Simulation summary

formula	system	method	remark	E_2 + E_2 − E_N (adsorbed clusters, N the total number of atoms) [eV]
4-atom Co nanocluster on a bare rutile TiO2(110) support	most stable structure located, not reacted with the substrate	r2SCAN+rVV10	this method missed its lab check; includes a change of depth between the clusters; depends on the slab's thickness	-0.03